Computed values

A Mg-on-In substitution (site 1 of 6) in In6N3PAs2 (P3m1, no. 156) (1 in 18) was studied in LDA (remark: doubtful: it includes the strain energy of another functional's geometry), where its substitution energy equals -0.50 eV.
Pt3Pd (0001) (P63/mmc, no. 194) (9.3 Å film) was studied in v2-sregTM (remark: doubtful), where its density of states within about 0.2 eV of the Fermi level equals 1.774 states/eV per atom.
The (010) surface of InAl3P2As2 (Cm) (10.0 Å film) was studied in PET-MAD-S 1.6 (machine-learned potential), where its surface energy equals 0.83 J/m2.
V2WFe (110) (Fm-3m, no. 225) (8.3 Å film) was studied in r2SCAN+rVV10 (remark: doubtful), where its density of states within about 0.2 eV of the Fermi level equals 0.837 states/eV per atom.
Within optB88-vdW, W substituting for Ta in Ta3Fe (Pm-3n) (1 in 24) is found to have a density of states within about 0.4 eV of the Fermi level of 0.759 states/eV per atom.
Neutral interstitial He in Ta4NiAl (P4/mcc, no. 124) (24-atom cell, from the pure elements) was studied in r2SCAN, where its formation energy equals 3.58 eV.
Within HSE06, HfCu2Si2 (100) (I4/mmm, no. 139) (3.7 Å film) is found to have a work function of 4.30 eV.
MnAl2 (010) (Fddd, no. 70) (7.9 Å film) was studied in LDA, where its work function equals 4.71 eV.